DFT results

- Si(111), with one Cl on each top Si atom, etch step (*Si)SiCl3 + *Si-Cl → *Si-*Si + SiCl4(g), where the two that stay were already bonded before the step (SiCl4 leaving, with a neighbour's Cl; once the site has reacted with 2 HCl), 1.15 nm² cell: r2SCAN+rVV10 (remark: includes the strain of a crowded layer) ZPVE correction to the reaction barrier -0.04 eV, ZPVE correction to the reaction energy to the isolated products -0.04 eV
- α-cristobalite SiO2(101) slab terminated by 4.9 single Si–OH groups per nm² of surface, etch step (*O)SiF3 + COF2(g) → *OCOF + SiF4(g) (COF2 breaking the last Si-O back bond; once the site has reacted with 2 HF), simulation box with 1.63 nm² in-plane area: r2SCAN+rVV10 ZPE correction to the activation energy from the adsorbed state 0.01 eV, ZPE(TS) − ZPE(separated reactants) 0.03 eV, zero-point energy correction to the adsorption energy prior to reaction 0.02 eV, zero-point correction ΔE_ZPE to the energy of reaction from isolated reactants to isolated products 0.01 eV